| compound | symmetry | system | method | remark | substitutional energy [eV] |
|---|---|---|---|---|---|
| Y2CuAs2 | P63/mmc | Lu substituting for Y, 1 in 12 | DFT (r2SCAN) | - | 0.4 |
| CrB-type ScSi | Cmcm | Na substituting for Sc, 1 in 14 | MACE-MPA-0 (machine-learned potential) | - | 2.3 |
| aluminum sulfide (Al2S3) | #148 | Si_Al defect (site 2 of 3), 1 in 16 | SevenNet-0 (machine-learned potential) | - | 1.9 |
| MgAu5Bi | #123 | Ag_Au defect (12-fold site), 1 in 20 | r2SCAN+SOC | doubtful: it includes the strain energy of another functional's geometry | 0.2 |
| PdNi2Si3 | #99 | Al_Si defect (site 1 of 6), 1 in 24 | DFT (r2SCAN) | - | -0.9 |
| Pt3Bi2Se2 | #199 | Sn_Pt defect, 1 in 12 | hybrid DFT (HSE06) | doubtful: it includes the strain energy of another functional's geometry | 1.8 |
| KTl4Br5 | #71 | S_Br defect (site 1 of 3), 1 in 15 | DFT (LDA) | - | 2.3 |
| Sr3PdP4 | #71 | Ca_Sr defect (8-fold site), 1 in 12 | BEEF-vdW | doubtful: it includes the strain energy of another functional's geometry | 0.2 |
| Hf2CSb | #166 | B_C defect, 1 in 7 | r2SCAN+SOC | doubtful: it includes the strain energy of another functional's geometry | 0.5 |
| scheelite-type strontium molybdate | #88 | Re_Sr defect, 1 in 4 | DFT-PBEsol | - | 9.0 |
| infinite-layer CaCuO2 | - | Pd_Cu defect, 1 in 8 | hybrid DFT (HSE06) | doubtful: it includes the strain energy of another functional's geometry | 0.2 |
| NbCo2Al3 | #123 | Zn_Al defect (8-fold site), 1 in 12 | hybrid DFT (HSE06) | - | 1.2 |
| nickel selenide (NiSe) | #166 | Cu_Ni defect, 1 in 14 | DFT (r2SCAN) | doubtful: it includes the strain energy of another functional's geometry | 0.3 |
| strontium aluminum niobate (Sr2AlNbO6) | #225 | Ge_Al defect, 1 in 4 | AM05 | doubtful: it includes the strain energy of another functional's geometry | 5.5 |
| WMn2 | #227 | Ti_Mn defect, 1 in 16 | OFR2 | doubtful: it includes the strain energy of another functional's geometry | 0.5 |
| indium vanadate-V | - | Al_In defect, 1 in 4 | SOGGA11 | doubtful: it includes the strain energy of another functional's geometry | -2.7 |